Computed values

Calculations on an O atom (bonded to 1 In and 2 Ga; 3.07 Å from the defect) at an O vacancy (charge +2; the missing O was bonded to 2 In and 1 Ga; nearest metals In at 2.3 Å, In at 2.5 Å, Ga at 3.0 Å, In at 3.2 Å and Ga at 3.4 Å) in amorphous InGaZnO4 with r²SCAN (remark: not checked against measurements; a learned potential made the glass; without the cell's charged background, about 0.2 eV higher per unit of positive charge; with the core hole its sign may differ) yield an initial-state oxygen 1s core-electron binding energy minus its mean value in the film without defects of 0.36 eV and an O 1s binding energy shift without final-state effects, relative to the same atom in the absence of the defect of 0.18 eV.